When NaSr2InI2Br4 [P1] is calculated with DFT (PBEsol), the average high-frequency dielectric constant is 3.577 and the direction-averaged n(0) is 1.891.
When B20 NiSi [P2<sub>1</sub>3] (-1.2% uniaxial strain along [001]) is calculated with HSE06 hybrid DFT, the DOS near E<sub>F</sub> (about ±0.2 eV) is 0.225 states/eV per atom, the strain energy E<sub>s</sub> is 0.129 meV per atom and the uniaxial stress (+ tensile, − compressive) is 0.416 GPa.
We ran DFT (PBEsol) on tetragonal CrTi<sub>4</sub> [I4/m] (+1.5% biaxial strain in the (001) plane) and found that its cell parameter a is 7.191 Å, its unit-cell parameter c is 3.036 Å, its mass density is 5.150 g/cc, its average nearest-neighbor distance is 2.553 Å, its shortest Cr nearest-neighbour distance is 2.553 Å and its distance from Cr to its farthest first-shell neighbor is 2.553 Å.
When monoclinic C<sub>3</sub>Sc<sub>8</sub>Si<sub>3</sub> [C2] is calculated with SG4 (remark: doubtful: the cell and its end members may not have kept one structure), the Sc<sub>4</sub>C<sub>3</sub>–Sc<sub>4</sub>Si<sub>3</sub> mixing energy (I-43d endmembers as reference) is 136.5 meV per atom.
When monoclinic BiLaO<sub>2</sub>Se [P2<sub>1</sub>/m] (-1.5% uniaxial strain along [001]) is calculated with DD-r²SCANH, the computed smallest direct gap is 3.807 eV.
We ran HSE06 hybrid DFT on ZrAgCu [P-6m2] and found that its DOS near E<sub>F</sub> (about ±0.2 eV) is 0.557 states/eV per atom and its mean Fermi speed is 5.192 10⁵ m/s.
When SrLa2TiO6 [R-3] is calculated with DFT (PBEsol), the reciprocal of the direction-averaged inverse hole effective mass is 1.535 m_0, the G<sub>VRH</sub> is 47.88 GPa, the polycrystalline Young's modulus (Hill) is 124.6 GPa, the elastic constant C<sub>11</sub> is 220.1 GPa and the elastic constant C<sub>12</sub> is 93.66 GPa.
We ran r2SCAN meta-GGA on monoclinic Ba<sub>2</sub>In<sub>2</sub>O<sub>6</sub>Sr [C2/m] and found that its ΔE<sub>f</sub> is -2.2 eV per atom.